DFT results

formula; space group; method; net magnetization [μB/atom]
Nb2SiTe4; P21/c; rev-vdW-DF2; 0.00